Computed values

We ran r²SCAN+rVV10 on one Sr atom on suspended single-layer 1T-HfSe₂ with a closest-spaced pair of V_Se, one per face (at its deepest site) (remark: the spin state depends on the k-mesh) and found that its Hirshfeld-partitioned spin magnetization on Sr is 0.01 μB and its spin moment of the whole cell (N↑ − N↓) is 2 μB.